Simulation summary

Ag3PS2Te2 (C2, no. 5) by HISS -> me* 0.21 mₑ